{"compound": "MgCd3Zn3Se7", "space_group": "R3m", "system": "biaxially strained by +4.5% in the (0001) plane", "method": "DFT (PBEsol)", "volume [Å³/atom]": 26.8}